With r2SCAN+rVV10, we obtain for the reaction O-H* + (O)2Zr(NMe2)2* → (O)3Zr(NMe2)* + HNMe2 (later ligand exchange; following O-H* + Zr(NMe2)4 → O-Zr(NMe2)3* + HNMe2 and then O-H* + O-Zr(NMe2)3* → (O)2Zr(NMe2)2* + HNMe2; the grafted Zr is bonded to two O and one OH of the surface) on (0001) surface of α-Al2O3, hydroxylated with 15.3 bridging OH per nm² (lateral cell size 1.37 nm²) a TS bond length of the new H-N bond of 1.42 angstrom, a saddle-point distance R(O···H) of the bond broken in the reaction of 1.12 angstrom, a saddle-point distance R(Zr···N) of the bond broken in the reaction of 2.26 angstrom and a lower limit for the imaginary reaction-coordinate frequency of the activated complex of 479 cm^-1.

With r2SCAN+rVV10, we obtain for the reaction H2 → H* + H* (dissociative adsorption) on clean AlN(10-10) (lateral cell area of 0.93 nm²) a d(H–N) at the TS (bond formed) of 1.73 angstrom, a d(H–Al) at the TS (bond formed) of 1.90 angstrom, a d(H–H) at the TS (bond cleaved) of 0.84 angstrom and a lower bound on the size of the imaginary frequency along the reaction coordinate at the TS of 301 cm^-1.

Calculations on the reaction O-In(NMe2)2* + H2O → O-In(NMe2)(OH)* + HNMe2 (co-reactant's ligand exchange; following O-H* + In(NMe2)3 → O-In(NMe2)2* + HNMe2; the grafted In is bonded to one O and one OH of the surface) on rutile SnO2(110), hydroxylated with 4.7 terminal OH/nm² and 4.7 bridging OH/nm² (lateral cell area of 1.29 nm²) with r2SCAN+rVV10 (remark: sensitive to the slab's thickness; the starting fragment isn't quite the equation's) yield a d(H–N) at the TS (bond formed) of 1.34 angstrom, a d(In–O) at the TS (bond formed) of 2.25 angstrom, a R(O-H) in the transition-state geometry, bond broken of 1.19 angstrom, a R(In-N) in the transition-state geometry, bond broken of 2.18 angstrom and a lower bound on the size of the imaginary frequency along the reaction coordinate at the TS of 942 cm^-1.

With r2SCAN+rVV10, we obtain for the reaction O-H* + Mn(iPr-amd)2 → O-Mn(iPr-amd)* + HiPr-amd (first ligand exchange; iPr-amd = N,N'-diisopropylacetamidinato) on hydroxylated monoclinic-phase HfO2 (-111), OH site density 2.3 per nm² terminal plus 2.3 per nm² bridging (lateral cell area of 1.31 nm²) (remark: crowded by its periodic images) a d(H–N) at the TS (bond formed) of 1.34 angstrom, a d(Mn–O) at the TS (bond formed) of 2.08 angstrom, a R(O-H) in the transition-state geometry, bond broken of 1.17 angstrom, a TS bond length of the shorter of the two Mn–N bonds that are cleaved of 2.12 angstrom, a TS bond length of the longer of the two Mn–N bonds that are cleaved of 2.75 angstrom and a lower bound on the size of the imaginary frequency along the reaction coordinate at the TS of 712 cm^-1.

Calculations on the reaction N2H4 → NHNH2* + H* (dissociative adsorption) on Al(111) clean surface (lateral cell area of 1.10 nm²) with r2SCAN+rVV10 yield a R(H-N) in the transition-state geometry, bond broken of 1.49 angstrom and a lower bound on the size of the imaginary frequency along the reaction coordinate at the TS of 1213 cm^-1.